DFT results

Calculations on Au₄N₃Br₃ (C2) with PBE yield a formation energy per atom of 0.87 eV per atom.